Computed values

When gaseous GeCl2Br⁺ (singlet, cation of: bromodichlorogermyl radical) is calculated with ωB97X-D3(BJ), the zero point energy (ZPE) is 0.113 eV.